Calculated properties

Formula  Space group  Case  Theory  Result
triclinic Cd2MgZn3S2Se4  P1, No. 1  -  PET-MAD-S 1.6+D3(BJ) (machine-learned potential)  E_f -0.97 eV atom⁻¹
monoclinic Cd2HgSeTe2  Cm, No. 8  +2.25% shear, axes [001] and [010]  DSH  computed smallest direct gap 1.015 eV
trigonal MoAlSi  P3212, No. 153  -  rSCAN  mean atomic volume 14.2 A^3/atom
tetragonal lithium phosphate (Li3PO4)  I-42m, No. 121  -  PET-OMat-S (machine-learned potential)  Hill-averaged shear modulus GH 43.32 GPa; isotropic Young's modulus in the Voigt–Reuss–Hill (VRH) scheme 108.6 GPa; elastic constant C11 121.3 GPa; elastic constant C12 35.31 GPa; elastic constant C13 61.53 GPa; elastic constant C33 100.8 GPa